First-principles data

With rMGGAC, we obtain for ReRbF₆ [R3̄m, no. 166] a spin polarisation near the Fermi level of 100 % and a largest spin moment on one atom of 1.640 μB.

Calculations on Mo₂VTiO₆ [R3, no. 146] (+2% strain applied along the [0001] axis) with mBEEF (remark: doubtful) yield a spin polarisation near the Fermi level of -20.44 %.